fluorine-passivated wurtzite ZnO(10-10) with 11.9 fluorine atoms per nm², ligand transfer F* + SiBr(CH3)3 → Br* + SiF(CH3)3, which hands Br to a top Zn atom (originally bonded to 4 F and 1 O), 1.34 nm² surface cell | r2SCAN+rVV10 (remark: the surface is metastable, as it has a lower form) | Br-Zn distance at the transition state (a bond that the reaction forms) 2.51 Å | Si-F distance at the transition state (a bond that the reaction forms) 2.00 Å | Si-Br distance at the transition state (a bond that the reaction breaks) 2.67 Å | F-Zn distance at the transition state (a bond that the reaction breaks) 2.13 Å | lower bound on the transition state's imaginary frequency 113 cm-1